DFT results

When an aluminum-on-silicon substitution (AlSi) in zircon-type ZrSiO$_4$ is calculated with r2SCAN with HSE06 band edges (remark: a further charge may be stable; this method missed its lab check), the maximum stable charge state, q$_{max}$ is 0.00 e and the lower end of the stable charge-state range is -1 e. When an interstitial magnesium atom (Mg$_\text{i}$) in hawleyite (CdS) is calculated with r2SCAN with HSE06 band edges (remark: a further charge may be stable; a lower state may be missing), the maximum stable charge state, q$_{max}$ is 2 e and the lower end of the stable charge-state range is 0.00 e. We ran DD-RSH-CAM on a tungsten-on-carbon substitution (WC) in 4H-SiC in P6$_3$mc (Wyckoff 2b site, 4-fold coordinated by Si, mean neighbour distance 1.88 Å) and found that its maximum stable charge state, q$_{max}$ is 3 e and its lower end of the stable charge-state range is -1 e. We ran hybrid DFT (HSE06) on a sodium-on-arsenic substitution (NaAs) in alpha-As$_2$Te$_3$ (4i lattice site, nearest-neighbour shell of 3 Te atoms, mean separation 2.66 Å) (remark: a lower state may be missing; a further charge may be stable; this method missed its lab check) and found that its maximum stable charge state, q$_{max}$ is 0.00 e and its lower end of the stable charge-state range is -2 e. When Ag on Ge's site in zinc-blende GeSi in F-43m is calculated with r2SCAN with HSE06 band edges (remark: a further charge may be stable), the maximum stable charge state, q$_{max}$ is 0.00 e. When an interstitial manganese atom (Mn$_\text{i}$) in monoclinic HfO$_2$ in P2$_1$/c is calculated with DD-RSH-CAM (remark: a lower state may be missing; a charge may not be stable; the carriers may be the host's own; this method missed its lab check), the maximum stable charge state, q$_{max}$ is 4 e. We ran DD-RSH-CAM on an interstitial fluorine atom (F$_\text{i}$) in orthorhombic GeAsSe in Pnna (remark: a lower state may be missing; this method missed its lab check) and found that its maximum stable charge state, q$_{max}$ is 1 e and its lower end of the stable charge-state range is -1 e. We ran hybrid DFT (HSE06) on an interstitial chromium atom (Cr$_\text{i}$) in alpha-Al$_2$O$_3$ in R$\bar{3}$c (remark: a lower state may be missing; the guest may have taken a host atom's site; a further charge may be stable; the carriers may be the host's own; a charge may not be stable; this method missed its lab check) and found that its maximum stable charge state, q$_{max}$ is 4 e.